First-principles data

Formula  Space group  System  Theory  Remark  Result
cubic ordered Al₀.₇₅In₀.₂₅Se  #221  -  hybrid DFT (HSE06)  doubtful  density of states within about 0.2 eV of the Fermi level 0.350 states/eV per atom
orthorhombic rhodium aluminide  #67  -  WC  -  density of states within about 0.2 eV of the Fermi level 0.527 states/eV per atom
orthorhombic Y₃C  #71  -  DFT (r2SCAN)  -  density of states within about 0.2 eV of the Fermi level 1.143 states/eV per atom; mean Fermi velocity 2.141 10⁵ m/s
trigonal CoCuIn₃  #156  under biaxial strain of +3% in the (112̄0) plane, other dimensions fixed  hybrid DFT (HSE06)  -  density of states within about 0.2 eV of the Fermi level 0.309 states/eV per atom
tetragonal Ti₂Hg  #139  -  rVV10  -  density of states within about 0.2 eV of the Fermi level 0.923 states/eV per atom; mean Fermi velocity 2.436 10⁵ m/s
tetragonal tungsten digermanide  #139  -  SOGGA11  -  density of states within about 0.2 eV of the Fermi level 0.256 states/eV per atom; mean Fermi velocity 4.357 10⁵ m/s
LaAuZnGa2  I-4m2  -  HSEsol  -  density of states within about 0.2 eV of the Fermi level 0.302 states/eV per atom
TaIrCoNi  I-4m2  on the lattice of TaIrPtNi  optB86b-vdW  -  density of states within about 0.2 eV of the Fermi level 1.236 states/eV per atom; mean Fermi velocity 2.438 10⁵ m/s; spin polarisation near the Fermi level -47.72 %; largest spin moment on one atom 0.802 μB
tetragonal V₄GaPb  #123  -  DFT-PBEsol  -  density of states within about 0.2 eV of the Fermi level 0.653 states/eV per atom; shear modulus (Hill average) 82.00 GPa; Young's modulus (Hill average) 209.2 GPa; elastic constant C11 250.2 GPa; elastic constant C12 133.0 GPa; elastic constant C13 100.6 GPa
tetragonal RhIr₂Mg₃  #123  -  hybrid DFT (HSE06)  -  density of states within about 0.2 eV of the Fermi level 0.362 states/eV per atom; shear modulus (Hill average) 82.21 GPa; Young's modulus (Hill average) 208.0 GPa; elastic constant C11 233.0 GPa; elastic constant C12 104.7 GPa; elastic constant C13 105.6 GPa
CaPtSi3  I4mm  -  r²SCAN+SOC  -  density of states within about 0.2 eV of the Fermi level 0.256 states/eV per atom
rhombohedral Ca₂PdZn₃  #166  -  DFT (r2SCAN)  -  density of states within about 0.2 eV of the Fermi level 0.553 states/eV per atom; Drude plasma energy (mean over directions) 5.965 eV; Drude plasma energy (in the basal plane) 6.175 eV; Drude plasma energy (along c) 5.521 eV; resistivity times mean free path, ρλ (mean over directions) 10.22 10⁻¹⁶ Ω m²; resistivity times mean free path, ρλ (in the basal plane) 9.628 10⁻¹⁶ Ω m²